First-principles data

formula	space group	functional	result
Pr2B5	C2/c	r²SCAN	states at the Fermi level per eV per atom of its element (Pr 5d) 0.55; states at the Fermi level per eV per atom of its element (B 2p) 0.11
BiAu₂Ca₂	P4/mbm, #127	r2SCAN+rVV10	states at the Fermi level per eV per atom of its element (Ca 3d) 0.23; states at the Fermi level per eV per atom of its element (Au 5d) 0.030; states at the Fermi level per eV per atom of its element (Bi 6s) 0.029; states at the Fermi level per eV per atom of its element (Bi 6p) 0.47
Sn₇In₅	Pmm2, #25	r²SCAN	states at the Fermi level per eV per atom of its element (In 5s) 0.12; states at the Fermi level per eV per atom of its element (In 5p) 0.30; states at the Fermi level per eV per atom of its element (Sn 5s) 0.084; states at the Fermi level per eV per atom of its element (Sn 5p) 0.43
GaAu₆Cu₅	P2/m, #10	r²SCAN	states at the Fermi level per eV per atom of its element (Cu 3d) 0.10; states at the Fermi level per eV per atom of its element (Au 5d) 0.088; states at the Fermi level per eV per atom of its element (Ga 4s) 0.12; states at the Fermi level per eV per atom of its element (Ga 4p) 0.42
UCrGa2	P21/m	r²SCAN	states at the Fermi level per eV per atom of its element (U 6d) 0.14; states at the Fermi level per eV per atom of its element (U 5f) 0.78; states at the Fermi level per eV per atom of its element (Cr 3d) 0.28; states at the Fermi level per eV per atom of its element (Ga 4s) 0.013; states at the Fermi level per eV per atom of its element (Ga 4p) 0.057
ordered Fe₃Ge₀.₅Si₀.₅	P4/mmm, #123	r²SCAN	states at the Fermi level per eV per atom of its element (Fe 3d) 0.79; states at the Fermi level per eV per atom of its element (Ge 4s) 0.040; states at the Fermi level per eV per atom of its element (Ge 4p) 0.22; states at the Fermi level per eV per atom of its element (Si 3p) 0.23
ScNiLa₂S₅	Cmc2₁, #36	r²SCAN	states at the Fermi level per eV per atom of its element (La 5d) 0.053; states at the Fermi level per eV per atom of its element (La 4f) 0.013; states at the Fermi level per eV per atom of its element (Ni 3d) 0.49; states at the Fermi level per eV per atom of its element (Sc 3d) 0.12; states at the Fermi level per eV per atom of its element (S 3p) 0.053
Zn₂Pu	Fd-3m, #227	r²SCAN	states at the Fermi level per eV per atom of its element (Pu 6d) 0.59; states at the Fermi level per eV per atom of its element (Pu 5f) 1.17; states at the Fermi level per eV per atom of its element (Zn 3d) 0.011